Computed values

Calculations on LaIrIn5 (P4/mmm, no. 123) with SCAN yield a calculated band gap of 0.00 eV.

With PBEsol, we obtain for VZn7 (Fm-3m, no. 225) a bulk modulus B of 110 GPa.

Calculations on LaMnAsO6 (P312, no. 149) (lattice parameters set to LaMnSbO6 values) with PBEsol (remark: without LO-TO splitting) yield a highest phonon wavenumber at q = 0 (without LO–TO splitting) of 659 cm⁻¹.

With PBEsol+DMFT, we obtain for Co8N (Fm-3m) a maximum long-time d-shell magnetic moment in the paramagnetic phase of 1.297 Bohr magnetons, a largest unscreened (instantaneous) d-shell local moment of 1.783 Bohr magnetons and a quasiparticle mass enhancement of 2.572.

Calculations on MgCdS2 (Pmmn, no. 59) with PBEsol yield a mean high-frequency relative permittivity of 7.187 and a long-wavelength refractive index n_∞ averaged over polarisation directions of 2.681.

With PBEsol, we obtain for LuTiNO2 (I2_12_12_1, no. 24) a m_h* (harmonic average over directions) of 0.832 mₑ.

With HSE06, we obtain for ScPtPd2 (P4/mmm, no. 123) a formation energy from the elements of -1.09 eV per atom.

With PBEsol+DMFT, we obtain for WRu2Ni (P4/mmm, no. 123) (-1% [001] uniaxial strain) a calculated band gap of 0.00 eV.